Zr2Nb2C3 (zirconium niobium carbide) [C2/m, no. 12]; r2SCAN+DMFT at 600 K with a fixed double counting; DMFT magnetic-ion character of the band-edge states (lesser of the two edge values, 0 if there is no gap or a broad band defines it): 0.00 %
Cu2Mg3O5 (copper magnesium oxide) [C2/m, no. 12]; PBEsol+DMFT at 600 K; DMFT magnetic-ion character of the band-edge states (lesser of the two edge values, 0 if there is no gap or a broad band defines it): 43 %